DFT results

formula; system; method; remark; (-1/-2) charge transition level above the VBM of amorphous HfO2 [eV]
oxygen interstitial near the heterointerface of an amorphous HfO2 film on amorphous Al2O3; 3.2 Å into the amorphous HfO2 from interface 2, bonded to 1 Al + 1 Hf + 1 O at charge +2, bonded to 1 Al + 2 Hf at charge -2; DFT (r2SCAN); "one site in one model; a metastable level in HSE06; the glass itself may hold the carrier; its depth differs with its charge; the same calculation in HSE06 missed its lab check"; 0.65